Calculated properties

Within TM, Cd substituting for Zn in Nb4ZnSnC2 in P-6m2 (1 in 4) (remark: doubtful: it includes the strain energy of another functional's geometry) is found to have an energy of substitution of 0.19 eV.
Within DFT (PBEsol), ZrAg4 in C2/m, no. 12 (remark: doubtful: it relaxed to a cell whose proportions differ from the given one's by over 8%) is found to have a cell volume per atom of 17.5 Å3/atom.
Within r²SCAN+rVV10, Al substituting for Co (site 2 of 3) in Ti6MoCo5 in C2/m (1 in 15) (remark: doubtful: the cells may be in different spin or electronic states, so their differences needn't come from the stated change) is found to have a DOS near E_F (about ±0.4 eV) of 0.585 states/eV per atom and a total magnetic moment per cell of 8.72 μ_B.
CrSeBr in Pmmn was studied in DFT (LDA), where its cell volume per atom equals 22.0 Å3/atom.
LaPt4Ga6 in P-6m2 was studied in hybrid DFT (HSE06), where its DOS near E_F (about ±0.4 eV) equals 0.307 states/eV per atom.
A neutral In vacancy (VIn) (site 1 of 4) in IrIn5 in Pmma, no. 51 (calculated in a cell of 24 atoms) was studied in DFT (r2SCAN), where its DOS near E_F (about ±0.4 eV) equals 0.427 states/eV per atom.
Cl substituting for Se (site 3 of 5) in HfZr4Se10 in C2/m (1 in 30) was studied in HSE06+D3(BJ), where its calculated widest gap in the density of states around E_F equals 0.986 eV and its calculated energy separation between the highest filled and lowest empty states equals 0.000 eV.
A (010)-oriented surface of Ti2Pt3 in Cmcm, no. 63 (9.5 Å slab) was studied in DFT (PBEsol), where its specific surface energy equals 1.79 J/m2.
Within r²SCAN+rVV10, a (100)-oriented surface of YTiGe in I4/mmm, no. 139 (6.0 Å slab) is found to have a workfunction of 3.74 eV.
Within r²SCAN+rVV10, a (10-11)-oriented surface of Sn4Bi2P in R-3m, no. 166 (11.0 Å slab) (remark: doubtful: it includes the strain energy of another functional's geometry) is found to have a specific surface energy of 0.57 J/m2.
The neutral H interstitial (H_i) in SrSnP2O8 in P-3, no. 147 (pure-element reservoirs, 36-atom supercell) was studied in DFT (PBEsol), where its energy of formation equals 0.73 eV.
Within hybrid DFT (HSE06), a neutral Cl vacancy (VCl) in BaPbCl4 in P4/mmm, no. 123 (calculated in a cell of 24 atoms) is found to have a calculated widest gap in the density of states around E_F of 3.265 eV, a calculated energy separation between the highest filled and lowest empty states of 0.587 eV, a total magnetic moment per cell of 1 μ_B and a maximum spin magnetic moment on a single atom of 0.128 μ_B.
Within DFT (LDA), a neutral Zn vacancy (9-fold site) in Ni2Zn3Sn2 in P63/mmc (42-atom cell) is found to have a DOS near E_F (about ±0.4 eV) of 0.341 states/eV per atom.
NaLiCaMgBr6 in R3, no. 146 was studied in DFT (PBEsol), where its electron effective mass m* equals 0.32 m₀.
The (100) surface of NaCd2InS4 in I-42m (9.0 Å film) was studied in HISS (remark: doubtful: it includes the strain energy of another functional's geometry), where its specific surface energy equals 0.61 J/m2.
The (11-20) surface of Cd2HgO3 in R-3m (6.8 Å film) was studied in HISS+SOC (remark: doubtful: it includes the strain energy of another functional's geometry), where its specific surface energy equals 0.61 J/m2.
La4H11F in Cm, no. 8 was studied in DFT (PBEsol), where its hole effective mass (harmonic mean over directions) equals 0.400 m₀ and its energy of mixing ΔE_mix (reference states: LaF3 and LaH3, both in space group P63/mmc) equals 6.256 meV per atom.
Nb6RuPd in Pm-3, no. 200 was studied in DFT (PBEsol), where its DOS near E_F (about ±0.4 eV) equals 0.858 states/eV per atom.
Within WC, Pd substituting for Pt (site 1 of 3) in Zr3Pt4 in R-3 (1 in 16) (remark: doubtful: it includes the strain energy of another functional's geometry) is found to have an energy of substitution of 0.38 eV.
Within hybrid DFT (HSE06), the (001) surface of LaPt2Zn4 in P42/mnm (10.5 Å film) (remark: doubtful: it includes the strain energy of another functional's geometry) is found to have a specific surface energy of 1.27 J/m2.
Within vdW-DF3-opt1, TaNbN2 in P-3m1 is found to have a DOS near E_F (about ±0.4 eV) of 0.296 states/eV per atom.
A (11-20)-oriented surface of HfTi3As2P2 in P3m1, no. 156 (8.9 Å slab) was studied in DFT (r2SCAN), where its DOS near E_F (about ±0.2 eV) equals 0.569 states/eV per atom.
A (11-20)-oriented surface of MgCdTe2 in R3m, no. 160 (4.6 Å slab) was studied in mBEEF, where its electron affinity (EA) equals 3.26 eV.
Ba2CoN2 in C2/m, no. 12 was studied in DFT (r2SCAN), where its formation energy from the elements equals -0.53 eV/atom.